DFT results

Calculations on TlFe(BO3)2 (space group R-3) with hybrid DFT (HSE06) yield a magnetic moment per atom of 0.0 Bohr magnetons per atom.
With DFT (r2SCAN), we obtain for Fe5Ir4Al (space group Cmmm) a ρ_calc of 13.50 g/cm3, a decomposition energy (negative if stable) of 16 meV per atom, an E_coh of 5.88 eV atom⁻¹ and a DOS at the Fermi level of 0.46 per eV per atom.
Calculations on Cu14Hg6CdIn13BS35 (space group P1) with r²SCANh yield a mean atomic volume of 22 Å3/atom.
With hybrid DFT (HSE06), we obtain for BiP9 (space group P2_1/c) a calculated energy band gap of 2.1 eV.
With DFT (r2SCAN), we obtain for a neutral vacancy on the Lu sublattice in Lu16O23 (space group P1) a vacancy-induced change in total magnetic moment of 1 Bohr magnetons.
Calculations on the Mg22SnTe24 (100) surface (space group Amm2) with r²SCAN+rVV10 yield an ionization energy of 5.0 eV.
Calculations on Ag16Be8Ge7RuO32 (space group I-4) with hybrid DFT (HSE06) yield a mean atomic volume of 12 Å3/atom.
With DFT (r2SCAN), we obtain for the (130) surface of TaTeI3 (space group C2/c) a γ_surf of 0.0 J m⁻².
Calculations on CsPd2AlGe (space group I4/mmm) with r²SCAN+rVV10 yield an elongation of the Wulff polyhedron of 1, a Wulff shape flatness of 6.03, a fraction of the Wulff shape covered by the predominant {hkl} family of 74 %, an area-weighted mean surface energy from the Wulff construction of 0.28 J m⁻², an energy of formation of a 5 nm nanocrystal of -0.463 eV atom⁻¹ and a particle sphericity from the Wulff construction of 0.57.
Calculations on CaMg4Te5 (space group R-3m) with evGW0 yield a calculated energy band gap of 2.1 eV.
With G₀W₀@r²SCAN, we obtain for MgAl28O42 (space group R3) a calculated smallest direct gap from G0W0 with spin-orbit coupling of 4.30 eV and a calculated energy difference between the lowest direct and fundamental quasiparticle gaps (G₀W₀ including spin–orbit coupling) of 0.00 eV.
With DFT (r2SCAN), we obtain for Pr2IrAg (space group P2_1/m) a mean atomic volume of 25 Å3/atom.
Calculations on Sm2IrB3 (space group P6/mmm) with DFT (r2SCAN) yield an incompressibility of 149 GPa.
With DFT (r2SCAN), we obtain for the MnFe5Si4 (100) surface (space group Cmcm) a γ_surf of 1.7 J m⁻².
With DFT (r2SCAN), we obtain for the (10-12) surface of Sr5(PO4)3Cl (space group P63/m) a γ_surf of 0.7 J m⁻².
With DFT (r2SCAN), we obtain for the N interstitial in ScZr2Ni2 (space group C2/m) an E_bind (single N interstitial) of 4.20 eV, a partial atomic volume of a single added N atom of 0.2 Å³ and a total magnetic moment of the cell with one extra N atom relative to the pristine cell of 0.00 Bohr magnetons.
With DFT (r2SCAN), we obtain for the (001) surface of Ca2LaYGa2O8 (space group Pmc21) a γ_surf of 1.4 J m⁻².
With DFT (r2SCAN), we obtain for SrLa3Cr2Ru2O12 (space group P1) a mean atomic volume of 12 Å3/atom.
Calculations on W2O3(PO4)2 (space group P4_2/m) with r²SCAN+rVV10 yield a ρ_calc of 4.96 g/cm3, a decomposition energy (negative if stable) of 28 meV per atom and an E_coh of 5.99 eV atom⁻¹.
Calculations on the BaUO4 (010) surface (space group Pbcm) with DFT (r2SCAN) yield a γ_surf of 0.9 J m⁻².
With r²SCAN+rVV10, we obtain for Nb3TeBrCl6 (space group P3m1) a magnetic moment per atom of 0.0 Bohr magnetons per atom.
Calculations on MgCd3S4 (space group Pm-3m) with DD-RSH-CAM with spin-orbit coupling yield a calculated smallest vertical gap relative to the band gap E_g, both from DD-RSH-CAM of 0.71 eV.
Calculations on CsK7Si8 (space group Pa-3) with hybrid DFT (HSE06) yield a calculated energy band gap of 2.2 eV.
With DFT (r2SCAN), we obtain for Fe3Ni5Si (space group P4/mmm) a magnetic moment per atom of 1.2 Bohr magnetons per atom.
Calculations on CdIn2GeN4 (space group Pmn2_1) with DFT (r2SCAN) yield an incompressibility of 150 GPa.
With hybrid DFT (HSE06), we obtain for LiAg2Mg4In2AlS10 (space group C2) a calculated smallest valence-to-conduction band separation at the same k-point of 2.88 eV and a calculated energy gap including spin-orbit interaction of 2.87 eV.
Calculations on Au2SiO3 (space group C2/c) with an optimally tuned hybrid (PBE-based, with a spin-orbit correction) yield a calculated difference between the minimum direct gap and the fundamental gap with the optimally tuned hybrid functional of 0.03 eV.
With DFT (r2SCAN), we obtain for Na8Al6Si6O24S (space group P23) a mean atomic volume of 16 Å3/atom.
With DFT (r2SCAN), we obtain for TaW8 (space group P-3m1) a formation energy from the elements of -0.1 eV atom⁻¹.
With DFT (r2SCAN), we obtain for the Zr3Ni6Al2 (100) surface (space group Im-3m) (treated as non-magnetic) a γ_surf of 2.3 J m⁻².
With DFT (r2SCAN), we obtain for KPd2 (space group Cmcm) an incompressibility of 59 GPa.
Calculations on Hf4CN (space group R-3m) with DFT (r2SCAN) yield a ρ_calc of 12.89 g/cm3, a decomposition energy (negative if stable) of 57 meV per atom, an E_coh of 7.33 eV atom⁻¹ and a DOS at the Fermi level of 0.56 per eV per atom.